Calculated properties

compound & space group & case & functional & remark & result \\
\hline
homogeneous gas-phase silylation step CuI + Si$_2$Cl$_6$ → Cu(SiCl$_3$) + SiCl$_3$I & - & - & r2SCAN-D4//ωB97X-D3(BJ) & not checked against measurements; the saddle lies below the separated products & enthalpy of activation at 298 K (singlet pathway, from separated reactants) -39.2 kJ/mol \\
solid Fe(C12H28N2)Cl2 (C12H28N2 has SMILES CN(CCN(C)C(C)(C)C)C(C)(C)C) & - & crystalline molecular solid, C2/c symmetry, primitive-cell Z = 2 & r2SCAN-D4//rev-vdW-DF2 & the same calculation in rev-vdW-DF2 missed its lab check on differences between like compounds & energy of sublimation in the static-lattice approximation 134.8 kJ/mol; ΔH$_{subl}$ at 298 K (est., static energy less 2RT) 129.9 kJ/mol; D4 vdW part of the vibrationless sublimation energy 63.8 kJ/mol \\
interstitially incorporated Bi in amorphous TiSi & - & initially placed in the largest voids and relaxed, averaged over sites & PBEsol on r2SCAN geometries & not checked against measurements; a learned potential made the glass & solution energy relative to bulk Bi 1.48 eV \\
reaction Ti(N(CH3)2)3Cp(g) + 25/8 SiH2I2(g) → TiSi(s) + SiI4(g) + 3 CH3NCH2(g) + 5/2 C2H4(g) + 9/8 SiI2(g) + 17/8 H2(g) & - & - & rev-vdW-DF2 & this method missed its lab check, putting depositions too far uphill & reaction energy without zero-point or thermal corrections 5.50 eV; Gibbs reaction energy at 200 °C, all gases at 1 bar each 1.24 eV; Gibbs reaction energy at 300 °C, all gases at 1 bar each 0.42 eV; Gibbs reaction energy at 400 °C, all gases at 1 bar each -0.39 eV \\
wurtzite AlN & P63mc & Mn on Al's site, net spin 2 μB at charge +2 and 3 μB at charge +1 & HISS & such values missed their lab check & lattice relaxation energy in charge state +2, starting from the relaxed structure of charge state +1 0.78 eV; Huang–Rhys factor for lattice relaxation after the charge-state change +1 → +2, evaluated in charge state +2 10; 1D effective phonon energy ħΩ, charge +2, +2/+1 CCD 68 meV; lattice relaxation energy in charge state +1, starting from the relaxed structure of charge state +2 0.96 eV; Huang–Rhys factor for lattice relaxation after the charge-state change +2 → +1, evaluated in charge state +1 13; 1D effective phonon energy ħΩ, charge +1, +2/+1 CCD 68 meV \\
ZrO2 & Pca21 & interstitial Fe, with the pure elements as reservoirs & rev-vdW-DF2 with HSE06 band edges & a lower state may be missing; not checked against measurements & formation energy with the Fermi level at midgap 2.92 eV; ground-state defect charge for E$_F$ − E$_V$ = E$_g$/2 2 e \\
Rh(Me-amd)(CO)$_2$(g) + Cl(g) → Rh(CH$_3$NC(CH$_2$)NCH$_3$)(CO)$_2$(g) + HCl(g) & - & Me-amd: N,N'-dimethylacetamidinate & ωB97X-D3(BJ) & - & reaction entropy change ΔS at 298 K and a pressure of 1 bar 19.7 J/(mol K); vibrational zero-point term in Δ$_r$H -17.8 kJ/mol \\
the gas-phase abstraction Ru(C2H5)Cp(CO)2 + O → Ru(C2H4)Cp(CO)2 + OH & - & - & ωB97M-V//ωB97X-D3(BJ) & - & Eckart tunneling correction factor for the highest transition state at 100 °C 1.4; Eckart tunneling correction factor for the highest transition state at 200 °C 1.3; Eckart tunneling correction factor for the highest transition state at 300 °C 1.2; Eckart tunneling correction factor for the highest transition state at 400 °C 1.1 \\
amorphous HfO$_2$/amorphous SiO$_2$ stack sandwiched between TiN(001) electrodes with 1.7 additional oxygen atoms/nm² & - & O atom (bonded to 2 Si at 1.59 to 1.66 Å with an angle of 166°; 2.2 Å from the defect's centre; 4.0 Å into the amorphous SiO2 from the electrode's outer plane) at an O vacancy (2.0 Å into the amorphous SiO2 from the electrode's outer plane) in a stack & r2SCAN ΔSCF & atoms' shifts narrowly missed their lab check; one small model of the interface; the stack has a lower, rebuilt form; the shift's zero is unsure by a few tenths of an eV; includes this model's interface dipole & O 1s binding energy minus its average over sites 3 to 5.5 Å from the metal in amorphous HfO$_2$ without the defect 0.26 eV \\
gaseous ZrCl3(hfac) & - & name: trichloro(hexafluoroacetylacetonato)zirconium & binary-encounter-Bethe (BEB) theory on G0W0 levels//ωB97X-D3(BJ) & not checked against measurements & total ionisation cross section σ$_{ion}$ for 100 eV electrons 30.8 Å²; total ionisation cross section σ$_{ion}$ for 200 eV electrons 26.2 Å²; total ionisation cross section σ$_{ion}$ for 500 eV electrons 16.3 Å²; total ionisation cross section σ$_{ion}$ for 1000 eV electrons 10.1 Å² \\
NbSi$_2$ & #180 & Sc diffusing by the vacancy mechanism, on the Nb sublattice, in a pair with one Nb vacancy & optB86b-vdW on r2SCAN geometries & not checked against measurements & solute–vacancy binding enthalpy at 0 K (positive when the pair is bound) 0.13 eV \\
α-AlF$_3$(01$\bar{1}$2), five-coordinated site & - & reaction Al* + 3 F* + CF3COOH(g) → Al vacancy + AlF2(CF3COO)(g) + HF(g) at a top Al atom (originally bonded to 5 F), 1.92 nm² surface cell & HSE06-D3(BJ)//r2SCAN+rVV10 & r2SCAN+rVV10 missed its lab check on which materials etch & overall reaction energy, normalized per atom removed 5.00 eV \\
Ga$_7$AlAs$_8$ & #216 & Nb on the Al site (Nb$_\text{Al}$), alloy with an ordered atomic arrangement & r2SCAN with HSE06 band edges & spin-orbit coupling matters here, and is left out; less sure for a partly filled d or f shell & (+/0) level relative to the valence band maximum 0.35 eV; (+/0) level's depth below the conduction band minimum 1.13 eV \\
zinc-blende BN & - & C–vacancy defect pair (C$_\text{B}$–V$_\text{N}$), charge +1, spin 1/2, about C3v symmetry, nucleus: N with 4 B at 1.52 to 1.57 Å, 4.09 Å from the atom with the most spin, mean of 3 alike & r2SCAN on HSE06 geometries & in a test radical the isotropic part was over 25% off the all-electron value & isotropic part of the nitrogen-14 hyperfine tensor 4.34 MHz; ¹⁴N anisotropic hyperfine constant b (A∥ = a + 2b) 0.96 MHz \\
amorphous In-Ga oxide (In:Ga = 1:5) & - & O atom (bonded to 3 Ga; 2.88 Å from the defect) (the higher in coupling of 2 such) at an O vacancy holding two H (charge 0; as two H on metals; the missing O was bonded to 3 Ga; nearest metals Ga at 1.9 Å, Ga at 1.9 Å, Ga at 2.1 Å, Ga at 3.1 Å and Ga at 3.6 Å) & r²SCAN & such values missed their lab check; a learned potential made the glass & oxygen-17 quadrupolar coupling C_Q 6.05 MHz; η$_Q$ 0.27 \\
Si$_2$N$_2$O & #36 & Cu on the Si site (Cu$_\text{Si}$), M$_{tot}$ = 4 μ_B at q = +1, M$_{tot}$ = 3 μ_B at q = 0 & r²SCAN & one charge would lose its carrier to a band; such barriers missed their lab check, and real ones can be far lower & classical thermal barrier for hole capture from the 1D configuration-coordinate model, starting charge state 0 0.19 eV \\